TASK run on CaAl₂O₄ (P2₁/m, No. 11), Mo_Ca center, 1/4 substitution finished: net magnetic moment of the simulation cell (spin only) = 4 μB, largest local spin magnetic moment μ_spin = 3.292 μB